Computed values

rhombohedral Y2SH4 [R-3m] by HSEsol → atomic volume 11.5 Å³ per atom
cubic Na2InPb [F-43m] by r2SCAN+rVV10 → atomic volume 26.7 Å³ per atom
tetragonal SrMgGa2Al [I-4m2] by r2SCAN → atomic volume 22.2 Å³ per atom
tetragonal Na3CdH5 [I4/mcm] by PBEsol → atomic volume 13.5 Å³ per atom
tetragonal Li4BaN2 [I4_1/amd] by vdW-DF2 → atomic volume 15.5 Å³ per atom
tetragonal InSn [P4/mmm] by r2SCAN → atomic volume 27.0 Å³ per atom
tetragonal SrZn2GaSi [I4mm], +0.8% strain applied along the [100] axis by HSE06 → atomic volume 20.0 Å³ per atom
cubic LiZrIrSi [F-43m] by PBEsol → atomic volume 14.6 Å³ per atom
tetragonal CdZnPb2Sb4 [I-4] by LDA → atomic volume 32.6 Å³ per atom
tetragonal CoNi2Ga3 [P4/mmm], at 2 GPa by PBEsol → atomic volume 11.6 Å³ per atom
cubic Sn3Si5 [P-43m] by vdW-DF-cx → atomic volume 25.4 Å³ per atom
AgNiIn2Bi2 [F222] by r2SCAN → atomic volume 22.6 Å³ per atom